Computed values

oxygen vacancy with incorporated hydrogen near the interface between amorphous ZrO₂ and the amorphous Al₂O₃ beneath it, 0.9 Å into the amorphous Al2O3 from interface 1 by HSE06 (remark: one site in one model; includes a wider rearrangement of the stack; a lower structure may be missing; the passivant doesn't stay bonded at the defect; a nearby site is lower; a lower state of another sort isn't counted; its depth differs with its charge; not checked against measurements) => ΔE_pass relative to H₂ molecules, EF at mid-gap of a-ZrO₂ (negative = exothermic) -0.19 eV
amorphous In-Zn oxide (In:Zn = 1:5), O atom (bonded to 1 In and 2 Zn; 3.71 Å from the defect) at an O vacancy holding one H (charge +1; as H on metal; the missing O was bonded to 4 Zn; nearest metals Zn at 1.9 Å, Zn at 1.9 Å, Zn at 2.1 Å, Zn at 2.6 Å and Zn at 3.2 Å) by LAK on r2SCAN geometries (remark: such values missed their lab check; a learned potential made the glass) => ¹⁷O quadrupole coupling constant (C_Q) -3.40 MHz